Computed values

With HSE06 ΔSCF on r2SCAN+rVV10 geometries, we obtain for a surface Zn atom (bonded to 4 O, and to O of the adsorbate; 1.1 Å below the adsorbate-free surface's top heavy atom) beside intact adsorbed MoO2Cl2 on hydroxylated wurtzite ZnO(0001), with 5.6 bridging OH per nm² (coverage 0.92 per nm²) (remark: its lab check passed, but had no case like this; the slab has an unscreened polarization field; partly dissociated, with a bond stretched by over 18%; the slab's own field lowers the top's lines by roughly 0.2 eV against the substrate's; a bond of the surface opens) a Zn 2p3/2 chemical shift referenced to the substrate's own Zn 2p3/2 line of 0.13 eV.
With transition-state theory on rev-vdW-DF2//r2SCAN+rVV10, we obtain for the reaction OH* + tBuCOOH → O2CtBu* + H2O (tBuCOOH = pivalic acid) on SiOCH, modeled as methylated amorphous SiO₂ with 2.8 Si-CH₃ and 1.4 OH per nm² (lateral cell area 1.45 nm², under 10 Pa of gas) (remark: this method missed its lab check on sticking probabilities; one patch of a glass that a learned potential made; the slab may have a lower form) an activation energy of the reaction from the adsorbed state, from the local Arrhenius slope at 250 °C of 1.01 eV, a log10 of the surface reaction rate constant relative to the adsorbed state, k in s⁻¹, T = 250 °C of 2.3, a log10(k_−1/s⁻¹) for the reverse step at 250 °C of 7.6 and a log10 of the reaction probability at 250 °C of -8.4.
With r2SCAN+rVV10 on r2SCAN geometries, we obtain for amorphous Al₂SiO₅ with one added Na atom (charge state +1, averaged over cells) (remark: not checked against measurements; a learned potential made the glass) a ΔE‡ for 10 Å migration from the lowest-energy site of 1.60 eV.
Calculations on S on Si's site next to interstitial Ni in diamond cubic Si in Fd-3m (net spin 0 μB at charge 0 and 1 μB at charge -1, in a metastable form at charge 0) with r²SCAN (remark: it has rearranged away from the named sites; this method missed its lab check) yield a (0/-1) CTL above the VBM of 0.54 eV and a (0/-1) CTL below the CBM of 0.23 eV.